Simulation summary

Task: estimate the r²SCAN+rVV10 result for the reaction [C6H6N]* + WCl5 → Cl* + [C6H6N]WCl4 at a full inhibitor layer of aniline (bound by aniline → C6H6N* + ½ H2; 4.5 per nm²) on bare TiN(100) (1.78 nm² cell) (remark: not checked against measurements; from a constrained structure, not a true saddle; the top may be a constrained point on the way into the layer).
Answer: TS energy relative to separated reactants 0.87 eV

Task: estimate the transition-state theory on rev-vdW-DF2//r²SCAN+rVV10 result for the reaction Ru(tmm)(CO)3 → C7H5O3Ru* + H* (by C-H scission, on the surface's metal atoms; Ru(tmm)(CO)3 = tricarbonyl(trimethylenemethane)ruthenium) at a full inhibitor layer of (dimethylamino)trimethylsilane (bound by SiMe3(NMe2) → SiC3H9* + C2H6N*; 1.1 per nm²) on Ru(0001) surface covered by a quarter monolayer of oxygen on hcp sites in a (2×2) pattern (surface cell area 1.76 nm², p = 10 Pa) (remark: not checked against measurements; no path to this product was searched; the inhibitors move aside, over an unknown barrier; with estimated vibrations).
Answer: log10 of the reverse rate constant in s⁻¹ at 250 °C 7.7

Task: estimate the HSE06-D3(BJ)//r²SCAN+rVV10 result for the reaction Ru(PhEt)* + H2 → Ru(H2)* + PhEt on amorphous WO3 with 4.1 OH per nm² (a model of tungsten's native oxide), carrying the product of Ru(PhEt)(Et-chd) → Ru(PhEt)* + Et-chd (lateral cell area: 1.46 nm²) (remark: not checked against measurements; its electronic state is in doubt; one patch of a glass that a learned potential made; the precursor's own reaction is doubtful).
Answer: E(separated products) − E(separated reactants) 2.25 eV

Q: What does transition-state theory on ωB97M-V//r²SCAN+rVV10 give for the reaction Mo(PhEt)2 → Mo(PhEt)* + PhEt (Mo(PhEt)2 = bis(ethylbenzene)molybdenum) on α-cristobalite SiO2(101) surface with 4.9 Cl atoms per nm² (surface cell area 1.63 nm², p = 10 Pa) (remark: r2SCAN+rVV10 missed its lab check on sticking probabilities; a higher saddle may lie on the way; a lower path may exist; an upper limit)?
A: The log10 of net reaction events per site per second at 150 °C, disregarding competing reactions is -23.1, the log10 of net reaction events per site per second at 250 °C, disregarding competing reactions is -18.8, the log10 of net reaction events per site per second at 350 °C, disregarding competing reactions is -15.9 and the log10 of net reaction events per site per second at 450 °C, disregarding competing reactions is -13.7.

Q: What does transition-state theory on r²SCAN+rVV10 give for the reaction Hf(OtBu)4 → Hf(OtBu)3* + OtBu* (Hf(OtBu)4 = tetrakis(tert-butoxo)hafnium) at a full inhibitor layer of butanethiol (bound by BuSH → C4H9S* + ½ H2; 6.1 per nm²) on clean (110) surface of tungsten (surface cell area 1.48 nm², p = 10 Pa) (remark: not checked against measurements; a surface atom is drawn up, over an unknown barrier; from a constrained structure, not a true saddle; with estimated vibrations)?
A: The log10 of the frequency factor for reaction of the adsorbed molecule in s⁻¹ at 250 °C is 9.8 and the log10 of the rate constant from the adsorbed state in s⁻¹ at 250 °C is -86.2.

Task: estimate the transition-state theory on optB88-vdW//r²SCAN+rVV10 result for the reaction Hf(MeCp)2Me2 → C14H19Hf* + H* (by C-H scission; Hf(MeCp)2Me2 = dimethylbis(methylcyclopentadienyl)hafnium) at a full inhibitor layer of butanethiol (bound by BuSH → C4H9S* + ½ H2; 6.1 per nm²), less one molecule per cell, on clean (111) surface of copper (surface cell area 1.48 nm², p = 10 Pa) (remark: not checked against measurements; an unconfirmed saddle; with estimated vibrations).
Answer: Arrhenius activation energy of the reaction from the adsorbed state at 250 °C 2.96 eV, log10 of the rate constant from the adsorbed state in s⁻¹ at 250 °C -14.4 and base-10 logarithm of the reactive sticking coefficient, 250 °C -25.1

Q: What does transition-state theory on r²SCAN+rVV10 give for HfCl4 adsorbed on a full inhibitor layer of pyridine (bound by pyridine → C5H4N* + ½ H2; 4.2 per nm²), less one molecule per cell, on clean (111) surface of platinum (surface cell area 1.67 nm², p = 10 Pa) (remark: not checked against measurements; it binds more strongly between the inhibitors; rates may be too high at low temperature; with estimated vibrations)?
A: The base-10 logarithm of the equilibrium fractional coverage of the intact adsorbate at 250 °C, without reactions is -4.8.

Q: What does transition-state theory on rev-vdW-DF2//r²SCAN+rVV10 give for the reaction [C2H5O]* + Hf(NEtMe)4 → NEtMe* + [C2H5O]Hf(NEtMe)3 (Hf(NEtMe)4 = tetrakis(ethylmethylamido)hafnium) at a full inhibitor layer of ethanol (bound by EtOH + OH* → C2H5O* + H2O; 5.9 per nm²), less one molecule per cell, on amorphous HfO2 with 6.7×10¹⁴ OH/cm² (surface cell area 1.19 nm², p = 10 Pa) (remark: not checked against measurements; crowded by its periodic images; from a constrained structure, not a true saddle; one patch of a glass that a learned potential made; with estimated vibrations)?
A: The Arrhenius activation energy of the reaction from the adsorbed state at 250 °C is 2.17 eV and the log10 of the rate constant from the adsorbed state in s⁻¹ at 250 °C is -8.9.